gas-phase oxidative addition WCp2 + H2S → WHCp2(SH); ωB97X-D3(BJ); W Hirshfeld charge (product): 0.25 e